Simulation summary

ordered Ba0.25Ca0.75F2 (Pm-3m); r²SCAN; Ca–F nearest-neighbor distance 2.40 Å; Ba–F nearest-neighbor distance 2.57 Å
Ti4AuZn5 (C2/m); r²SCAN; Ti-3d N(EF) per eV per Ti atom 1.09; Au-5d N(EF) per eV per Au atom 0.14; Zn-3d N(EF) per eV per Zn atom 0.016
CsMgUF6 (Imma); r2SCAN+U; E above hull 57 meV/atom; mass per unit volume 5.45 g cm⁻³
BaCaGe (P4/nmm); r2SCAN shifted to the HSE06 gap; refractive index at 589 nm (E ⊥ c) 4.26; n (E ∥ c, λ = 589 nm) 5.34
La2Pt2In (P4/mbm); r²SCAN; density of states at the Fermi level with spin-orbit coupling 0.64 per eV per atom
MgHg2Se3 (Imm2); HSE; calculated energy band gap 0.97 eV
Pd6AuBi3 (C2/m); r²SCAN; L* value 80; redness (a*) 1; colour coordinate b* 1; CIE 1976 a,b chroma 2
Y2ZrIr4Ge3 (P-4m2); r²SCAN; imaginary part of the dielectric constant due to interband transitions at 0.5 eV 40; imaginary part of the dielectric constant due to interband transitions at 0.75 eV 29; imaginary part of the dielectric constant due to interband transitions at 1 eV 25; imaginary part of the dielectric constant due to interband transitions at 1.25 eV 19; imaginary part of the dielectric constant due to interband transitions at 1.5 eV 13; imaginary part of the dielectric constant due to interband transitions at 2 eV 14
Li3YPu2S6 (C2/m); r2SCAN shifted to the HSE06 gap; calculated offset of the absorption onset above the band gap 0.07 eV; photon energy at which the direct absorption coefficient reaches 10 μm⁻¹ 3.18 eV; direct optical absorption coefficient α at λ = 589 nm 0.00 per μm; photovoltaic efficiency limit of a 0.5 μm film from direct optical transitions 11.9 %
Ba2TaSe2S2 (I4/mmm); r2SCAN+rVV10; Ba 5p orbital occupancy per atom 6.0; occupied Ba 5p band center relative to the Fermi level -13.55 eV; Ta 5d orbital occupancy per atom 3.9; Se 4p orbital occupancy per atom 5.1; occupied Se 4p band center relative to the Fermi level -2.71 eV; S 3p orbital occupancy per atom 4.8
KLuGe2O6 (C2/c); r²SCAN; K 3p orbital occupancy per atom 6.0; band center ε_3p − E_VBM of occupied K states -10.88 eV; Lu 5d orbital occupancy per atom 1.2; band center ε_5d − E_VBM of occupied Lu states -2.59 eV; Lu 4f orbital occupancy per atom 14; band center ε_4f − E_VBM of occupied Lu states -1.31 eV
Sc4SnS2 (Cmcm); r²SCAN; ΔHf -1.48 eV/atom
orthorhombic M-type LaFe12O19; r2SCAN+U; saturation magnetization 0.71 T; spin polarisation at the Fermi level 100 %
Mg4IrAg3 (P4/mmm); r²SCAN; elastic shear modulus 43.5 GPa; Young's modulus (Y) 111 GPa; lateral contraction ratio ν 0.28; mass per unit volume 7.44 g cm⁻³; inverse volume compressibility 84.4 GPa; universal anisotropy index (5G_V/GR + KV/KR − 6) 1.1
YMg2Sn3 (Cmmm); r²SCAN; Y 4d orbital occupancy per atom 2.5; occupied Y 4d band center relative to the Fermi level -2.41 eV; Sn 5s orbital occupancy per atom 1.6; occupied Sn 5s band center relative to the Fermi level -7.40 eV; Sn 5p orbital occupancy per atom 3.1; occupied Sn 5p band center relative to the Fermi level -2.91 eV
Rh5In6 (Immm); r²SCAN; ΔHf -0.51 eV/atom
C14H16B2F4N4 (P21/c); r2SCAN+rVV10; E above hull 170 meV/atom; cohesion energy 5.03 eV/atom; mass per unit volume 1.58 g cm⁻³
AgScCr2O8·2H2O (P-1); r²SCAN; K0 52 GPa
Zr2V4Ga3N3 (C2/c); r²SCAN; 44 component of the elastic stiffness tensor in Voigt notation 115 GPa; 55 component of the elastic stiffness tensor in Voigt notation 115 GPa; 66 component of the elastic stiffness tensor in Voigt notation 114 GPa; 15 component of the elastic stiffness tensor in Voigt notation -2.2 GPa; 25 component of the elastic stiffness tensor in Voigt notation -5.1 GPa; 35 component of the elastic stiffness tensor in Voigt notation 1.6 GPa
Yb(NH2)2 (I41/amd); r²SCAN; plasma energy 1.43 eV; square root of the mean-square Fermi velocity 1.35 ×10⁵ m/s; ρ·λ 74.1 ×10⁻¹⁶ Ω m²; lowest plasma frequency ωp 1.33 eV; ωp,max 1.48 eV; resistivity × MFP along the best axis 69.0 ×10⁻¹⁶ Ω m²
In2ZrF11 (Ibam); r²SCAN; average Bader volume of In 10.8 Å^3; average Bader volume of Zr 9.4 Å^3; average Bader volume of F 14.0 Å^3
FeP3O9 (P212121); HSE; calculated energy band gap 4.42 eV
GdSb2 (Cmce); r2SCAN+rVV10; d ln M/d ln V 0.03; inverse volume compressibility 62.7 GPa
Gd3Cu3Sb4 (I-43d); r²SCAN; rate of change of the band gap with pressure -2.4 meV/GPa; calculated dE_g/d ln V 0.20 eV; calculated V(∂Eg^dir/∂V) -0.58 eV; d ln M/d ln V 0.02; inverse volume compressibility 80.2 GPa